First-principles data

| compound | system | theory | remark | result |
|---|---|---|---|---|
| melt-quenched amorphous Hf12.5Al25O62.5 | S_Al | DFT-HSE06 | this method failed its lab check; a learned potential made the glass | SD of the (+3/+2) level above EV over sites 0.63 eV; SD of the (+2/+1) level above EV over sites 0.44 eV; SD of the (+1/0) level above EV over sites 0.38 eV; SD of the (+3/+1) level above EV over sites 0.33 eV |
| amorphous In75Zn13Ge12 oxide | - | r²SCAN+rVV10 | a learned potential made the glass | high-frequency dielectric constant ε∞ 4.29; zero-frequency dielectric constant 14.6 |
| amorphous Sn38Ga33Zn29 oxide | - | r²SCAN+rVV10 | a learned potential made the glass | gravimetric density 6.003 g/cc; E 116.563 GPa; mean cation coordination number 5.068; average bond length d_avg 2.000 angstrom; formation energy -1.792 eV/atom |
| melt-quenched amorphous Ge24As5S35.5Te35.5 | - | a learned potential | - | specific mass 4.069 g/cc; total atom concentration 31.474 atoms/nm³; average number of nearest neighbors per atom 2.594 |